Computed values

MnAu2Ag6 intermetallic (P-1, No. 2) (+2% strain along [100], no Poisson relaxation) was studied in v2-sregTM, where its density of states within about 0.2 eV of the Fermi level equals 0.335 states/eV per atom, its spin polarisation near the Fermi level equals -17.36 % and its largest spin moment on one atom equals 4.061 μB.